DFT results

| crystal | space group | system | method | remark | result |
|---|---|---|---|---|---|
| Rb3Sb2Br9 | P21/c | Sb vacancy, site 4e at 0.32 0.51 0.15 | HSE06 | further charges may be stable | (-1/-3) CTL above the VBM 1.26 eV; (-1/-3) CTL below the CBM 1.50 eV |
| ScZrIn2 | P4/mmm | (100) surface, ending in half a plane of In over ScZr | r²SCAN | - | work function φ 4.15 eV |